First-principles data

SrCu2Ga3 in #191, in the SrPd2Ga3 lattice; DFT-PBEsol; density of states within about 0.2 eV of the Fermi level 0.303 states/eV per atom; Drude plasma energy (mean over directions) 6.065 eV; Drude plasma energy (in the basal plane) 6.034 eV; Drude plasma energy (along c) 6.127 eV; resistivity times mean free path, ρλ (mean over directions) 12.78 10⁻¹⁶ Ω m²; resistivity times mean free path, ρλ (in the basal plane) 12.78 10⁻¹⁶ Ω m²
Lu2In2S in #166; DFT-PBEsol; formation energy -0.90 eV/atom
Cd2AlPN4 in #31; DFT-PBEsol (remark: without LO-TO splitting); highest zone-center phonon frequency 940 cm-1
NbMo2Rh in #40; DFT-r2SCAN; volume 15.8 Å³/atom
ordered In0.5Ga0.125Al0.375Sb in #119; DFT-HSE06; calculated band gap 0.80 eV
Sb2S2Te in #166, (0001) biaxial strain, ε = +0.75%; TASK; calculated band gap 1.20 eV
L12 TaIr3 in #221, under 2 GPa pressure; DFT-PBEsol (remark: without LO-TO splitting); highest zone-center phonon frequency 181 cm-1
Ta3Nb5Pt2 in Amm2; DFT-PBEsol; lowest optical phonon at the zone centre (negative if imaginary) 47.40 cm⁻¹
Pb2GeSSe2 in Imm2; vdW-DF; volume 29.3 Å³/atom
CaMoAsO6 in P312; DFT-r2SCAN (remark: without LO-TO splitting); highest zone-center phonon frequency 731 cm-1
K2NaAuO in #123; SevenNet-l3i5+D3(BJ) (machine-learned potential); volume 24.8 Å³/atom
SrCaNCl in R3m; DFT-r2SCAN (remark: doubtful); hole mass (harmonic mean over directions) 2.817 m_e
Li2YBiTe4 in P2/m; DFT-r2SCAN (remark: without LO-TO splitting); highest zone-center phonon frequency 206 cm-1
TiPtPd2 in P4/mmm; MACE-MPA-0 (machine-learned potential); bulk modulus 207 GPa
SrMg2PtPb in #107; DFT-HSE06; calculated band gap 0.00 eV
AlB4As5 in #160; WC; density of states within about 0.2 eV of the Fermi level 0.064 states/eV per atom
ordered Sn0.5Ge0.5O in #99; DFT (LDA); volume 14.8 Å³/atom
BaPtIn5 in P4/mmm; DFT-HSE06; lowest optical phonon at the zone centre (negative if imaginary) 43.50 cm⁻¹
Sc2TaNbO8 in P2; DFT-HSE06; formation energy -3.29 eV/atom
B2NP in #156, (10-10) biaxial strain, ε = +1%; DFT-HSE06; volume 8.8 Å³/atom
BaGeP2 in #122; DFT-r2SCAN; volume 25.9 Å³/atom
SnP3 in Pmm2; HSEsol (remark: doubtful); mean Fermi velocity 9.053 10⁵ m/s
ordered Mg0.5Hg0.5C2N2S2 in #82; DFT-r2SCAN (remark: without LO-TO splitting); highest zone-center phonon frequency 2203 cm-1
Fe2RuCd3 in #123; DFT-PBEsol; density of states within about 0.2 eV of the Fermi level 0.839 states/eV per atom; spin polarisation near the Fermi level -61.44 %; largest spin moment on one atom 2.647 μB